r²SCAN+rVV10 predicts that Li3YP2 [P-3m1] has a magnetic moment per atom of 0.00 μ_B/atom.